Computed values

Task: estimate the r2SCAN result for interstitial F at the Σ5 (310)[001] symmetric tilt grain boundary in fluorite CoSi2 (1.12 solute atoms per nm²) (remark: not checked against measurements; a lower structure may exist).
Answer: energy of segregation from the same kind of site in bulk CoSi2 to the most stable site (negative if bound) -2.69 eV